DFT results

Formula; Symmetry; Case; Theory; Remark; γ_surf [J m⁻²]
barium metatantalate; Fm-3m, cubic; (311) facet; r²SCAN; perhaps lowered by a distortion; 1.75